Relaxed structures from a DFT study of NH adsorbed on Al/Co-terminated CoAl(110) precovered with 14.3 O per nm²

They can include metastable forms and reference structures, such as a clean host or a free molecule. Learned potentials proposed many of the starting structures, and made any amorphous part.

A slab (Al32Co32HNO13), relaxed in rev-vdW-DF2 with the first 32 atoms held:
79
Lattice="9.8332 0 0 -3.2777 9.2708 0 0 0 22.5" pbc="T T F"
Al 0 0 6
Co 2.458 0 6
Al 4.917 0 6
Co 7.375 0 6
Co -0.819 2.318 6
Al 1.639 2.318 6
Co 4.097 2.318 6
Al 6.555 2.318 6
Al -1.639 4.635 6
Co 0.819 4.635 6
Al 3.278 4.635 6
Co 5.736 4.635 6
Co -2.458 6.953 6
Al 0 6.953 6
Co 2.458 6.953 6
Al 4.917 6.953 6
Co 0.819 1.159 8.007
Al 3.278 1.159 8.007
Co 5.736 1.159 8.007
Al 8.194 1.159 8.007
Al 0 3.477 8.007
Co 2.458 3.477 8.007
Al 4.917 3.477 8.007
Co 7.375 3.477 8.007
Co -0.819 5.794 8.007
Al 1.639 5.794 8.007
Co 4.097 5.794 8.007
Al 6.555 5.794 8.007
Al -1.639 8.112 8.007
Co 0.819 8.112 8.007
Al 3.278 8.112 8.007
Co 5.736 8.112 8.007
Al 1.606 2.295 9.87
Al 4.962 6.989 9.897
Al 4.899 0.024 9.995
Co 7.351 0.037 10.038
Al 6.552 2.333 10
Co 4.112 2.354 10.024
Al 3.3 4.609 10.003
Al -0.008 6.934 9.974
Co 2.492 6.939 10.008
Co -2.453 6.963 10.025
Co -0.825 9.246 9.999
Al 6.52 9.265 9.976
Co 8.998 2.306 10.126
Al -1.627 4.649 10.085
Co 0.835 4.607 10.101
Co 5.726 4.645 10.096
Co 1.068 1.069 11.812
Co 5.538 1.281 11.846
Co 2.496 3.032 11.815
Co 4.268 6.096 11.845
Co 7.293 3.471 11.911
Co -0.817 5.968 11.917
Co 5.587 8.007 11.937
Co 0.654 8.222 11.934
O 2.279 7.111 12.036
Al 1.726 5.435 12.235
Al 6.607 5.796 12.358
Al 8.315 1.172 12.478
O -0.805 9.205 12.51
Al 4.737 3.574 12.595
Al -0.057 3.538 12.693
O 3.258 4.632 12.799
O 9.669 0.09 13.073
O 6.799 0.574 13.118
O 1.304 2.45 13.062
O 4.217 1.998 13.251
O 8.387 2.72 13.337
N 6.236 4.276 13.345
O 0.354 5.155 13.29
O -2.094 6.808 13.279
O 4.525 7.268 13.331
Al 2.992 8.21 13.313
Al -1.998 8.491 13.769
O 1.342 8.492 13.869
Al 3.466 0.566 13.999
H 6.683 4.005 14.227
O 2.141 0.064 15.008

A slab (Al32Co32HNO13), relaxed in rev-vdW-DF2 with the first 32 atoms held:
79
Lattice="9.8332 0 0 -3.2777 9.2708 0 0 0 22.5" pbc="T T F"
Al 0 0 6
Co 2.458 0 6
Al 4.917 0 6
Co 7.375 0 6
Co -0.819 2.318 6
Al 1.639 2.318 6
Co 4.097 2.318 6
Al 6.555 2.318 6
Al -1.639 4.635 6
Co 0.819 4.635 6
Al 3.278 4.635 6
Co 5.736 4.635 6
Co -2.458 6.953 6
Al 0 6.953 6
Co 2.458 6.953 6
Al 4.917 6.953 6
Co 0.819 1.159 8.007
Al 3.278 1.159 8.007
Co 5.736 1.159 8.007
Al 8.194 1.159 8.007
Al 0 3.477 8.007
Co 2.458 3.477 8.007
Al 4.917 3.477 8.007
Co 7.375 3.477 8.007
Co -0.819 5.794 8.007
Al 1.639 5.794 8.007
Co 4.097 5.794 8.007
Al 6.555 5.794 8.007
Al -1.639 8.112 8.007
Co 0.819 8.112 8.007
Al 3.278 8.112 8.007
Co 5.736 8.112 8.007
Al 1.616 2.326 9.869
Al -0.034 6.919 9.949
Al 4.941 6.944 9.886
Al 4.902 0.052 9.974
Al 6.549 2.338 10.05
Co 4.119 2.366 10.001
Al 3.273 4.639 10.016
Co 7.363 6.938 10.035
Co 2.451 6.961 10.004
Al -3.268 9.253 9.989
Co -0.835 9.269 9.979
Co 4.106 9.258 10.026
Co 9.009 2.303 10.085
Al -1.633 4.636 10.092
Co 0.828 4.624 10.101
Co 5.712 4.644 10.101
Co 1.154 1.137 11.796
Co 2.484 3.102 11.828
Co 0.663 8.168 11.754
Co 7.308 3.495 11.949
Co -0.804 5.935 11.929
Co 4.157 6.152 11.868
Co 5.504 7.989 11.864
Co 5.454 1.227 12.05
O 7.121 0.226 12.146
Al 8.566 1.262 12.298
Al 1.675 5.473 12.271
Al 4.76 3.763 12.412
Al 6.614 5.943 12.405
O 2.139 7.18 12.373
O -0.704 9.199 12.406
O 3.219 4.691 12.821
O 4.005 2.182 12.891
Al -0.096 3.561 12.948
O 9.756 0.044 13.002
O 1.288 2.488 13.13
N 6.227 4.358 13.313
O -1.964 6.779 13.348
Al 3.145 8.303 13.311
O 8.331 2.62 13.408
O 0.339 5.188 13.39
O 4.591 7.266 13.418
Al -1.886 8.488 13.685
Al 3.568 0.698 13.864
O 5.26 0.172 13.952
H 6.592 4.109 14.237
O 2.344 0.037 14.89

A slab (Al32Co32HNO13), relaxed in rev-vdW-DF2 with the first 32 atoms held:
79
Lattice="9.8332 0 0 -3.2777 9.2708 0 0 0 22.5" pbc="T T F"
Al 0 0 6
Co 2.458 0 6
Al 4.917 0 6
Co 7.375 0 6
Co -0.819 2.318 6
Al 1.639 2.318 6
Co 4.097 2.318 6
Al 6.555 2.318 6
Al -1.639 4.635 6
Co 0.819 4.635 6
Al 3.278 4.635 6
Co 5.736 4.635 6
Co -2.458 6.953 6
Al 0 6.953 6
Co 2.458 6.953 6
Al 4.917 6.953 6
Co 0.819 1.159 8.007
Al 3.278 1.159 8.007
Co 5.736 1.159 8.007
Al 8.194 1.159 8.007
Al 0 3.477 8.007
Co 2.458 3.477 8.007
Al 4.917 3.477 8.007
Co 7.375 3.477 8.007
Co -0.819 5.794 8.007
Al 1.639 5.794 8.007
Co 4.097 5.794 8.007
Al 6.555 5.794 8.007
Al -1.639 8.112 8.007
Co 0.819 8.112 8.007
Al 3.278 8.112 8.007
Co 5.736 8.112 8.007
Al 1.63 2.381 9.915
Al 4.91 6.91 9.887
Al 1.754 9.231 9.92
Co 7.411 0.039 10.006
Al 9.822 -0.001 10.028
Al 6.579 2.326 9.994
Co 0.801 4.644 10.034
Al 3.271 4.621 9.97
Al -0.02 6.934 9.956
Co 2.431 6.947 9.969
Co 4.13 2.348 10.143
Co 9.005 2.306 10.058
Co 5.708 4.624 10.145
Al 8.184 4.647 10.058
Co 7.354 6.969 10.114
Co -0.877 9.266 10.109
O 3.913 0.647 11.318
Co 3.836 6.016 11.811
Co 0.924 7.998 11.809
Co 5.277 8.052 11.799
Co 5.864 1.137 11.917
Co 0.932 1.464 11.866
Co 7.324 3.452 11.898
Co -0.777 5.896 11.891
Co 2.27 3.454 11.965
Al -0.106 3.682 12.356
Al 8.332 1.116 12.476
Al -1.795 8.254 12.526
Al 6.353 5.897 12.593
O 2.319 7.009 12.571
Al 4.766 3.576 12.683
O 6.524 9.264 12.8
Al 3.339 1.095 13.073
O 7.041 0.11 13.218
O 3.296 4.585 13.154
O -2.017 6.647 13.178
N 1.864 2.186 13.287
O 8.58 2.668 13.255
O 6.237 4.299 13.281
O 4.967 6.883 13.282
O 4.797 1.963 13.411
O 0.414 5.017 13.408
O -0.277 8.689 13.361
Al 1.952 5.705 13.831
Al 3.465 7.759 13.86
H 1.435 2.403 14.198
O 2.651 6.769 15.028

A slab (Al32Co32HNO13), relaxed in rev-vdW-DF2 with the first 32 atoms held:
79
Lattice="9.8332 0 0 -3.2777 9.2708 0 0 0 22.5" pbc="T T F"
Al 0 0 6
Co 2.458 0 6
Al 4.917 0 6
Co 7.375 0 6
Co -0.819 2.318 6
Al 1.639 2.318 6
Co 4.097 2.318 6
Al 6.555 2.318 6
Al -1.639 4.635 6
Co 0.819 4.635 6
Al 3.278 4.635 6
Co 5.736 4.635 6
Co -2.458 6.953 6
Al 0 6.953 6
Co 2.458 6.953 6
Al 4.917 6.953 6
Co 0.819 1.159 8.007
Al 3.278 1.159 8.007
Co 5.736 1.159 8.007
Al 8.194 1.159 8.007
Al 0 3.477 8.007
Co 2.458 3.477 8.007
Al 4.917 3.477 8.007
Co 7.375 3.477 8.007
Co -0.819 5.794 8.007
Al 1.639 5.794 8.007
Co 4.097 5.794 8.007
Al 6.555 5.794 8.007
Al -1.639 8.112 8.007
Co 0.819 8.112 8.007
Al 3.278 8.112 8.007
Co 5.736 8.112 8.007
Al 9.763 0.038 9.866
Al 3.29 4.666 9.922
Co 7.271 7.057 9.933
Co 2.473 0.059 10.025
Al 1.655 2.34 10.028
Co 4.104 2.267 9.99
Al 6.569 2.306 10.004
Al -1.597 4.644 10.011
Co 5.786 4.615 9.971
Al 4.878 6.941 9.994
Al 1.631 9.254 9.984
Co -0.775 2.343 10.061
Co 2.477 6.943 10.112
Al -0.004 6.955 10.136
Co 4.06 9.243 10.055
Co 0.849 4.647 10.185
O -1.479 6.99 11.463
Co 0.691 0.807 11.837
Co 3.036 3.403 11.814
Co 7.332 3.564 11.846
Co 4.507 5.429 11.849
Co 5.648 1.183 11.857
Co 1.074 8.1 11.934
Co 5.917 8.175 11.865
Al 8.073 1.136 12.197
Co -0.672 5.512 12.188
Al 3.189 1.023 12.482
Al 0.244 3.14 12.491
Al 1.918 5.503 12.656
Al 3.599 7.886 12.652
O 1.77 2.152 12.796
O 5.952 4.461 12.758
O 4.445 2.116 13.146
O 8.512 2.586 13.119
O 5.081 6.898 13.143
O 6.846 0.303 13.176
O 2.125 7.138 13.244
Al -1.499 7.784 13.178
O -2.863 8.905 13.21
O 0.53 4.649 13.344
O 3.324 4.582 13.3
O -0.09 8.78 13.382
Al 4.763 3.661 13.943
O -1.878 6.274 13.927
Al 6.301 5.748 14.047
N 5.524 4.628 15.244
H 5.396 4.679 16.248

A slab (Al32Co32HNO13), relaxed in rev-vdW-DF2 with the first 32 atoms held:
79
Lattice="9.8332 0 0 -3.2777 9.2708 0 0 0 22.5" pbc="T T F"
Al 0 0 6
Co 2.458 0 6
Al 4.917 0 6
Co 7.375 0 6
Co -0.819 2.318 6
Al 1.639 2.318 6
Co 4.097 2.318 6
Al 6.555 2.318 6
Al -1.639 4.635 6
Co 0.819 4.635 6
Al 3.278 4.635 6
Co 5.736 4.635 6
Co -2.458 6.953 6
Al 0 6.953 6
Co 2.458 6.953 6
Al 4.917 6.953 6
Co 0.819 1.159 8.007
Al 3.278 1.159 8.007
Co 5.736 1.159 8.007
Al 8.194 1.159 8.007
Al 0 3.477 8.007
Co 2.458 3.477 8.007
Al 4.917 3.477 8.007
Co 7.375 3.477 8.007
Co -0.819 5.794 8.007
Al 1.639 5.794 8.007
Co 4.097 5.794 8.007
Al 6.555 5.794 8.007
Al -1.639 8.112 8.007
Co 0.819 8.112 8.007
Al 3.278 8.112 8.007
Co 5.736 8.112 8.007
Al 1.607 2.402 9.89
Co 3.982 2.368 9.938
Al 3.292 4.639 9.948
Al 4.921 6.904 9.899
Co 0.827 4.663 10.03
Co 2.47 6.922 9.969
Al -0.011 6.964 9.954
Al 6.542 9.243 10.019
Co -0.889 9.261 9.999
Co 7.398 0.008 10.059
Al 6.557 2.297 10.061
Co 9.021 2.277 10.067
Al -1.622 4.617 10.074
Co 5.772 4.617 10.127
Co 7.375 6.939 10.11
Al 1.664 9.216 10.058
O 4.492 1.25 11.368
Co 1.125 1.405 11.835
Co 3.997 5.872 11.817
Co 5.394 7.991 11.834
Co 7.434 3.369 11.937
Co -0.658 5.843 11.891
Co 1.08 7.707 11.879
Co 2.5 3.411 11.955
Co 6.116 0.812 12.158
Al 0.091 3.651 12.317
Al -1.648 8.174 12.365
Al 8.551 1.07 12.452
Al 6.528 5.761 12.535
O 2.561 6.888 12.624
O -3.103 9.216 12.751
Al 3.629 1.022 12.99
O -1.887 6.612 13.145
O -0.093 8.628 13.142
N 2.12 2.08 13.202
O 8.777 2.628 13.227
O 5.166 6.725 13.28
O 4.114 9.216 13.288
Al 4.941 3.473 13.426
O 6.461 4.24 13.438
O 3.442 4.429 13.387
O 0.56 4.98 13.418
O 4.969 1.787 13.812
Al 2.106 5.615 13.898
Al 3.712 7.604 13.916
H 1.738 2.293 14.136
O 2.831 6.679 15.088

A slab (Al32Co32O13, net moment 1.4 μB), relaxed in rev-vdW-DF2 with the first 32 atoms held:
77
Lattice="9.8332 0 0 -3.2777 9.2708 0 0 0 22.5" pbc="T T F"
Al 0 0 6
Co 2.458 0 6
Al 4.917 0 6
Co 7.375 0 6
Co -0.819 2.318 6
Al 1.639 2.318 6
Co 4.097 2.318 6
Al 6.555 2.318 6
Al -1.639 4.635 6
Co 0.819 4.635 6
Al 3.278 4.635 6
Co 5.736 4.635 6
Co -2.458 6.953 6
Al 0 6.953 6
Co 2.458 6.953 6
Al 4.917 6.953 6
Co 0.819 1.159 8.007
Al 3.278 1.159 8.007
Co 5.736 1.159 8.007
Al 8.194 1.159 8.007
Al 0 3.477 8.007
Co 2.458 3.477 8.007
Al 4.917 3.477 8.007
Co 7.375 3.477 8.007
Co -0.819 5.794 8.007
Al 1.639 5.794 8.007
Co 4.097 5.794 8.007
Al 6.555 5.794 8.007
Al -1.639 8.112 8.007
Co 0.819 8.112 8.007
Al 3.278 8.112 8.007
Co 5.736 8.112 8.007
Al 1.623 2.32 9.884
Al -0.037 6.917 9.931
Al 4.932 6.956 9.932
Co 2.438 0.003 9.964
Al 4.896 0.078 9.993
Al 6.544 2.324 10.012
Co 4.118 2.374 10.008
Co 5.713 4.635 10.042
Al 3.277 4.654 10.025
Co 7.371 6.93 10.006
Al -3.264 9.25 9.976
Co 9.016 2.285 10.079
Al -1.627 4.605 10.089
Co 0.833 4.617 10.111
Co 2.446 6.987 10.072
Co 4.14 9.238 10.058
Co 0.584 8.193 11.741
Co 1.11 1.107 11.823
Co 2.474 3.095 11.858
Co -0.804 5.934 11.912
O 7.021 0.312 12.032
Co 7.176 3.456 11.951
Co 4.458 6.056 11.993
Co 5.881 7.923 11.963
Co 5.413 1.321 12.175
Al 6.729 5.7 12.199
O 2.098 7.193 12.236
Al 8.539 1.229 12.297
Al 4.8 3.686 12.261
Al 1.711 5.463 12.272
O -0.746 9.198 12.493
O 3.283 4.709 12.787
Al -0.175 3.614 12.922
O 3.944 2.228 13.016
O 9.724 0.111 13.141
O 1.203 2.531 13.115
Al 3.126 8.311 13.154
O 8.239 2.645 13.344
O -2.181 6.814 13.274
O 0.344 5.227 13.38
O 4.573 7.351 13.373
Al -1.918 8.485 13.773
O 5.243 0.164 13.875
Al 3.537 0.689 13.914
O -0.92 9.252 14.972
